DFT results

PBEsol predicts that NiIr5Ge4 (Pm) has an average of the 11 shortest interatomic distances from the Ir site of 2.715 Å.